First-principles data

Q: What does PET-MAD-S 1.6 (machine-learned potential) give for TaNb2Si3C6 in P3m1?
A: The min. optical phonon freq. at Γ (imag. as negative) is 71.73 cm^-1.